DFT results

crystal & space group & functional & result \\
\hline
YPt$_2$ZnGa$_2$ & P$\bar{3}$m1, No. 164 & DFT-r2SCAN & density of states at the Fermi energy including spin-orbit interaction 0.40 per eV per atom \\
Sr$_8$TlIn$_2$ & C2/m, No. 12 & DFT-r2SCAN & density of states at the Fermi energy including spin-orbit interaction 0.30 per eV per atom \\
Y$_5$ZrIr$_6$ & Immm, No. 71 & DFT-r2SCAN & density of states at the Fermi energy including spin-orbit interaction 0.37 per eV per atom; cohesive energy per atom with spin-orbit coupling (SOC) 6.21 eV atom⁻¹ \\
Hf$_3$Zr$_4$Co$_2$ & C2/m, No. 12 & DFT-r2SCAN & density of states at the Fermi energy including spin-orbit interaction 0.95 per eV per atom; cohesive energy per atom with spin-orbit coupling (SOC) 5.58 eV atom⁻¹ \\
TiTaPd$_2$ & P4/mmm, No. 123 & DFT-r2SCAN & density of states at the Fermi energy including spin-orbit interaction 0.75 per eV per atom \\
FrNp$_2$F$_8$ & C2/m, No. 12 & DFT-r2SCAN & density of states at the Fermi energy including spin-orbit interaction 0.81 per eV per atom \\
Hg$_2$Tl$_7$ & P$\bar{3}$m1, No. 164 & DFT-r2SCAN & density of states at the Fermi energy including spin-orbit interaction 0.38 per eV per atom \\
BaPt$_2$Sn$_2$ & P2$_1$/m, No. 11 & DFT-r2SCAN & density of states at the Fermi energy including spin-orbit interaction 0.43 per eV per atom \\
Ca$_8$Rh$_2$Ir & Cm, No. 8 & DFT-r2SCAN & density of states at the Fermi energy including spin-orbit interaction 0.47 per eV per atom; cohesive energy per atom with spin-orbit coupling (SOC) 3.29 eV atom⁻¹ \\
Na$_3$Sn$_4$Cl$_{12}$ & Im$\bar{3}$, No. 204 & r2SCAN+rVV10 & density of states at the Fermi energy including spin-orbit interaction 0.17 per eV per atom \\
Ni$_2$IrSb & P4/mmm, No. 123 & DFT-r2SCAN & density of states at the Fermi energy including spin-orbit interaction 0.50 per eV per atom \\
Hf$_4$AsTe$_5$ & C2/m, No. 12 & r2SCAN+rVV10 & density of states at the Fermi energy including spin-orbit interaction 0.30 per eV per atom \\